First-principles data

Calculations on Sc₅HfAl₄ (#123) with r2SCAN yield a volume of 20.0 Å³ per atom.
With r2SCAN, we obtain for USnN (#129) an interband ε2 (0.5 eV) of 39, an interband ε2 (0.75 eV) of 30, an interband ε2 (1 eV) of 23, an interband ε2 (1.25 eV) of 26, an interband ε2 (1.5 eV) of 23 and an interband ε2 (2 eV) of 17.
With HSE06, we obtain for PmAlH₆ (#166) (remark: 4f levels left out) a computed band gap of 3.03 eV.
Calculations on LiCa₃RuO₆ (#167) with r2SCAN yield a Neel temperature of 100 K, a mean field temperature of 136 K, a Curie Weiss temperature of -143 K, a magnon bandwidth of 24 meV, a fastest magnon speed of 14 km/s and a slowest magnon speed of 10 km/s.
Calculations on Na₂MgSi₅O₁₂ clinopyroxene with r2SCAN yield an electrons per atom (filled shells, Si 3p) of 0.9, a band centre from the valence band top (filled shells, Si 3p) of -5.03 eV, an electrons per atom (filled shells, O 2p) of 5.2 and a band centre from the valence band top (filled shells, O 2p) of -2.93 eV.
With r2SCAN, we obtain for TiNbMo₄ (#65) a states at the Fermi level of 0.54 per eV per atom.
Calculations on BaCuZn (C2/m) with r2SCAN yield a nearest neighbours (Cu–Zn) of 2.52 Å and a nearest neighbours (Ba–Cu) of 3.23 Å.
Calculations on Na2MnNpS4 (P2/m) with r2SCAN yield a formation energy of -1.56 eV per atom.
Calculations on V2CoNi6 (Fmmm) with r2SCAN yield a resistivity times mean free path along worst axis of 31.6 ×10⁻¹⁶ Ω m².
With r2SCAN with spin–orbit coupling, we obtain for aluminum monoselenide (#160) a valence spin splitting of 0.00 meV and a conduction spin splitting of 0.00 meV.
With r2SCAN+U, we obtain for K3Ce2EuO6 (C2/m) a volume of 17.6 Å³ per atom.
With r2SCAN, we obtain for Sc₂AuZn₂ (#107) a permittivity at 633 nm (ε1) of -3.6 and a permittivity at 633 nm (ε2) of 25.
Calculations on LaPd₂PtSi (#107) with r2SCAN yield a computed band gap with spin-orbit coupling of 0.00 eV.
Calculations on Pu2PoO6 (P-3m1) with r2SCAN shifted to the HSE06 gap yield an onset of direct absorption at 1 per μm of 3.07 eV, a computed onset above band gap of 0.18 eV, an onset of direct absorption at 10 per μm of 3.20 eV, a direct absorption at 589 nm of 0.00 per μm and an efficiency of an ideal solar cell 0.5 μm thick by direct absorption of 3.6 %.
Calculations on KCuPaSe3 (Cmcm) with r2SCAN+rVV10 yield a quadrupole coupling size (Cu) of 1.55 MHz and a highest NQR line (Cu) of 0.887 MHz.
With r2SCAN+U, we obtain for BaCoIrO₆ (#149) a largest spin moment within a sphere of 0.09 μB.
Calculations on ScRuRhGa (#216) with r2SCAN yield a reflectance (450 nm) of 38 %, a reflectance (550 nm) of 47 %, a reflectance (633 nm) of 50 % and a reflectance (650 nm) of 50 %.
Calculations on Ba₃Mg₄Au₄ (#217) with r2SCAN yield a mean Bader charge (Ba) of 1.22 e, a mean Bader charge (Mg) of 1.41 e and a mean Bader charge (Au) of -2.32 e.
Calculations on KLi₃TiO₄ (#2) with r2SCAN yield a hole mass (at 17° from [1−10]) of 4.2 m_e, a hole mass (at 25° from [11−1]) of 6.3 m_e and a hole mass (at 9° from [011]) of 9.1 m_e.
With HSE06, we obtain for C₆H₁₄S₂Te (#2) a computed least direct gap of 3.78 eV, a computed band gap with spin-orbit coupling of 3.64 eV and a computed least direct gap with spin-orbit coupling of 3.75 eV.
Calculations on Pt₂ZnIn₂ (#71) with r2SCAN yield a formation energy of -0.56 eV per atom.
With r2SCAN, we obtain for NaZnSiO₃(OH) (#19) a field gradient Vzz (Na) of 1.03 ×10²¹ V/m², a field gradient's asymmetry (Na) of 0.63, a quadrupole coupling size (Na) of 2.59 MHz, a highest NQR line (Na) of 1.37 MHz, a field gradient Vzz (Zn) of -3.07 ×10²¹ V/m² and a field gradient's asymmetry (Zn) of 0.35.
With r2SCAN, we obtain for LaGa₂Al₆ (#123) an electrons per atom (filled shells, Ga 4p) of 2.2, a band centre from the Fermi level (filled shells, Ga 4p) of -3.18 eV, an electrons per atom (filled shells, Al 3p) of 2.0 and a band centre from the Fermi level (filled shells, Al 3p) of -4.16 eV.
Calculations on ordered Zr₃In₀.₂₅Al₀.₇₅ (#123) with r2SCAN yield a reflectance (450 nm) of 57 %, a reflectance (550 nm) of 58 %, a reflectance (633 nm) of 53 % and a reflectance (650 nm) of 54 %.